DFT results

Compound  Symmetry  Case  Functional  Remark  Result  experiment
LaNiO4  P-1, #2  +1% [001] uniaxial strain  PET-OMat-S (machine-learned potential)  -  minimum optical phonon frequency ω_min at the Γ point (imaginary modes negative) 90.45 cm-1  -
KAuO2  Cmcm  +1.5% biaxial strain in the (001) plane, other dimensions held  r2SCAN  -  minimum optical phonon frequency ω_min at the Γ point (imaginary modes negative) 87.71 cm-1; average high-frequency dielectric constant 3.425; long-wavelength refractive index n∞ averaged over polarisation directions 1.851  -
Al6P3AsSb2  P3m1, #156  -  r2SCAN  -  minimum optical phonon frequency ω_min at the Γ point (imaginary modes negative) 40.81 cm-1; lattice thermal conductivity (κxx + κyy + κzz)/3 at 300 K 26.06 W/(m·K); lattice contribution to the thermal conductivity normal to the c axis at 300 K 33.53 W/(m·K); average κL at 300 K (isotopically pure) 26.27 W/(m·K)  -
Cd3GeI8  R-3m  +1% biaxial strain in the (0001) plane  LDA  -  minimum optical phonon frequency ω_min at the Γ point (imaginary modes negative) 35.62 cm-1  -
SrZrN2  P4/nmm, #129  constrained to the SrTiN2 lattice  r2SCAN  -  minimum optical phonon frequency ω_min at the Γ point (imaginary modes negative) 117.7 cm-1  -
ScCuSe2  P-421m, #113  constrained to the ScCuS2 lattice  HSE06  -  minimum optical phonon frequency ω_min at the Γ point (imaginary modes negative) 66.08 cm-1  -
EuMnSbF  Pmmn, #59  P = 1.5 GPa  PET-OMat-S (machine-learned potential)  doubtful: it relaxed to a cell whose proportions differ from the given one's by over 8%  minimum optical phonon frequency ω_min at the Γ point (imaginary modes negative) 61.79 cm-1  -
beta-WB  Cmcm  -0.5% uniaxial strain along [001]  HSE06  -  minimum optical phonon frequency ω_min at the Γ point (imaginary modes negative) 156.2 cm-1  -
ZrS2  P63mc  -  rVV10  -  minimum optical phonon frequency ω_min at the Γ point (imaginary modes negative) 22.90 cm-1  -
Co2PdSn4  R-3m  -  PBEsol  -  minimum optical phonon frequency ω_min at the Γ point (imaginary modes negative) 93.01 cm-1  -
TiNbVBi  I4/mmm, #139  biaxially strained by +1% in the (100) plane, cell otherwise fixed  PET-OMAD-S (machine-learned potential)  -  minimum optical phonon frequency ω_min at the Γ point (imaginary modes negative) 55.69 cm-1  -
La2PtCuN  P4/mmm, #123  -  PET-OMat-S (machine-learned potential)  -  minimum optical phonon frequency ω_min at the Γ point (imaginary modes negative) 33.49 cm-1  -
BaSrSn2N4  I-4, #82  +1% [110] uniaxial strain  PBEsol  -  minimum optical phonon frequency ω_min at the Γ point (imaginary modes negative) 105.3 cm-1  -
Hf2WN  Immm, #71  -  N12  -  minimum optical phonon frequency ω_min at the Γ point (imaginary modes negative) 131.0 cm-1  -
Hf2Sn3S10  P-3m1, #164  under +3.6% shear between [11-20] and [0001]  MACE-MPA-0+D3(BJ) (machine-learned potential)  -  minimum optical phonon frequency ω_min at the Γ point (imaginary modes negative) 12.83 cm-1  -
cubic BaZrO3  Pm-3m  -  PBEsol  -  minimum optical phonon frequency ω_min at the Γ point (imaginary modes negative) 88.22 cm-1; average high-frequency dielectric constant 4.933; long-wavelength refractive index n∞ averaged over polarisation directions 2.221; double refraction (ne − no) 0.000  electronic permittivity 4
LiYPdSi  F-43m  -  PET-OMat-S (machine-learned potential)  -  minimum optical phonon frequency ω_min at the Γ point (imaginary modes negative) 149.0 cm-1; lattice thermal conductivity (κxx + κyy + κzz)/3 at 300 K 2.527 W/(m·K); average κL at 300 K (isotopically pure) 2.572 W/(m·K)  -
NaCuF6  R-3m, #166  P = 1.5 GPa  PET-OMat-S (machine-learned potential)  -  minimum optical phonon frequency ω_min at the Γ point (imaginary modes negative) 53.79 cm-1  -
LiMgAuSe2  Pccm  -  SevenNet-l3i5 (machine-learned potential)  -  minimum optical phonon frequency ω_min at the Γ point (imaginary modes negative) 16.38 cm-1  -
ZnCd2Al2Se6  P1, #1  -  r2SCAN  -  minimum optical phonon frequency ω_min at the Γ point (imaginary modes negative) 44.50 cm-1; average high-frequency dielectric constant 5.679; long-wavelength refractive index n∞ averaged over polarisation directions 2.383  -
Zn5Ga2S8  I-4m2, #119  -  PBEsol  -  minimum optical phonon frequency ω_min at the Γ point (imaginary modes negative) 62.97 cm-1; average high-frequency dielectric constant 6.245; lattice thermal conductivity (κxx + κyy + κzz)/3 at 300 K 13.02 W/(m·K); lattice contribution to the thermal conductivity normal to the c axis at 300 K 12.50 W/(m·K); lattice thermal conductivity κL along c at 300 K 14.06 W/(m·K); average κL at 300 K (isotopically pure) 13.51 W/(m·K)  -
Rb2MgGeTe4  I-42m  +1.6% biaxial strain in the (100) plane  r2SCAN  -  minimum optical phonon frequency ω_min at the Γ point (imaginary modes negative) 45.49 cm-1  -
Sc2CoPd  P4/mmm, #123  -  HISS  -  minimum optical phonon frequency ω_min at the Γ point (imaginary modes negative) 130.0 cm-1  -
AuCuF6  R-3  +1.5% shear strain between [0001] and [11-20]  PET-MAD-S 1.6 (machine-learned potential)  -  minimum optical phonon frequency ω_min at the Γ point (imaginary modes negative) 87.17 cm-1  -